{"compound": "Zn3MoN4", "space_group": "Pmn21", "method": "DFT-HSE06", "smallest HSE06 direct gap between the first and second conduction bands near the band edge (up to 5 eV) [eV]": 0.01}
{"compound": "stannite Cu2BeSnS4", "method": "DFT-HSE06", "smallest HSE06 direct gap between the first and second conduction bands near the band edge (up to 5 eV) [eV]": 1.30}
{"compound": "Ag2SiTe2Se", "space_group": "Cmc21, orthorhombic", "method": "DFT-HSE06", "smallest HSE06 direct gap between the first and second conduction bands near the band edge (up to 5 eV) [eV]": 0.63}
{"compound": "Sc2In4O9", "space_group": "P-3c1", "system": "carriers: electrons", "method": "DFT-HSE06", "smallest HSE06 direct gap between the first and second conduction bands near the band edge (up to 5 eV) [eV]": 0.84}